LuAl2GaN4 in Pmm2 was studied in r2SCAN+D3(BJ) (remark: doubtful: it includes the strain energy of another functional's geometry), where its heat of formation equals -1.35 eV per atom. Within r2SCAN meta-GGA, Lu4Si3GeS4 in I-42m is found to have a heat of formation of -1.41 eV per atom. InGaAlBAs2N2 in P1 was studied in optB88-vdW (remark: doubtful: it includes the strain energy of another functional's geometry), where its heat of formation equals -0.36 eV per atom. Ta4W2Ru3 in P-3m1 was studied in r2SCAN meta-GGA, where its heat of formation equals -0.16 eV per atom. ScGaSb2Te6 in R3m was studied in rSCAN (remark: doubtful: it includes the strain energy of another functional's geometry), where its heat of formation equals -0.44 eV per atom. V5RuGe2 in P-4m2 was studied in BEEF-vdW, where its heat of formation equals -0.41 eV per atom. Within r2SCAN+rVV10, ScAs3Se6 in R3m (remark: doubtful: it includes the strain energy of another functional's geometry) is found to have a heat of formation of -0.55 eV per atom. Within SevenNet-l3i5 (machine-learned potential), BaGeF in R-3m is found to have a heat of formation of -2.21 eV per atom. Within PET-OMAD-S (machine-learned potential), Pd3Al2 in I4/mmm is found to have a heat of formation of -0.85 eV per atom. BaY in Cmmm was studied in WC, where its heat of formation equals 0.24 eV per atom. Within DFT (PBEsol), NbTiN in P4/nmm is found to have a heat of formation of -0.97 eV per atom. CuInGe2O6 in R3 was studied in DFT (PBEsol), where its heat of formation equals -1.34 eV per atom.